DFT results

At the DD-PBE0 level, O_i in a-In-Ga-Zn-O (In:Ga:Zn = 1:3:6) (remark: a learned potential made the glass; not checked against measurements; it may sooner change its charge at most sites; a lower hop is often missed) shows a standard deviation over sites of the lowest single-hop barrier (charge 0, the O-O bond passes to another pair of O) of 0.33 eV.
According to DD-PBE0, V_O in amorphous In-Ga-Zn-O (In:Ga:Zn = 3:1:2 at. ratio) (remark: a learned potential made the glass; not checked against measurements; only 10 of 28 sites gave a value; in r2SCAN it would probably ionise first at most sites; a larger cell would probably lower r2SCAN's barrier at most sites) has a σ_sites of the minimum single-hop vacancy hopping barrier, q = 0 of 0.35 eV.
At the HSE06 (relaxed in HSE06) level, F_i in a-In-Ga-Zn-O (In:Ga:Zn = 3:1:1) (remark: a learned potential made the glass; not checked against measurements; a lower hop is often missed; one hop doesn't show how mobile it is) shows a standard deviation over sites of the lowest single-hop barrier for F migration, charge -1 of 0.29 eV.
According to HISS, interstitial O in amorphous In-Zn oxide (In:Zn = 2:1) (remark: a learned potential made the glass; not checked against measurements; it may sooner change its charge at most sites; a lower hop is often missed) has a standard deviation over sites of the lowest single-hop barrier (charge -2, the spare oxide ion moves on) of 0.40 eV and a standard deviation over sites of the lowest single-hop barrier (charge 0, the O-O bond passes to another pair of O) of 0.36 eV.
At the r2SCAN level, F_i in a-In-Ga-Zn-O (In:Ga:Zn = 5:1:3) (remark: a learned potential made the glass; not checked against measurements; a lower hop is often missed; one hop doesn't show how mobile it is) shows a standard deviation over sites of the lowest single-hop barrier for F migration, charge -1 of 0.31 eV.
According to DD-PBE0, chlorine interstitial in low-density a-InGaZnO4 with a density of 5.53 g cm⁻³ (remark: a learned potential made the glass; not checked against measurements; a lower hop is often missed; one hop doesn't show how mobile it is) has a standard deviation over sites of the lowest single-hop barrier for Cl migration, charge -1 of 0.37 eV.
According to HSE06 (relaxed in HSE06), V_OH defect (one H inside an O vacancy) in a-In-Ga-Sn-O with In:Ga:Sn = 1:1:1 (remark: a learned potential made the glass; not checked against measurements; in r2SCAN it would probably ionise first at some sites) has a σ of the lowest single-hop energy barrier over sites, metal-bound H → hydroxyl, charge +1 of 0.51 eV.
At the HSE06 (relaxed in HSE06) level, H_i in a-In-La-O (In:La = 5:1) (remark: a learned potential made the glass; not checked against measurements) shows a σ of the lowest one-hop proton barrier to another O over sites, charge +1 of 0.31 eV and a spread (1σ) over sites in the smallest single-hop diffusion barrier of H among the cations, charge state -1 of 0.19 eV.